compound & symmetry & case & method & remark & principal ²⁷Al hyperfine value (smallest in size) [MHz] & principal ²⁷Al hyperfine value (middle in size) [MHz] & principal ²⁷Al hyperfine value (largest in size) [MHz] \\
\hline
corundum (aluminum(III) oxide) & - & Si(Al)–Va(Al), charge 0, spin 1, about C1 symmetry, nucleus: Al with 6 O at 1.84 to 1.99 Å, 1.87 Å from the atom with the most spin, mean of 2 alike & HSE06 hybrid DFT & the isotropic part lacks core polarization & -8.40 & -10.2 & -10.5 \\
wurtzite AlN & P63mc & N on Al's site, charge -3, spin 1/2, about C1 symmetry, nucleus: Al with 4 N at 1.81 to 1.90 Å, 2.89 Å from the atom with the most spin & HSE06 hybrid DFT & the isotropic part lacks core polarization & -15.8 & -18.2 & -20.0 \\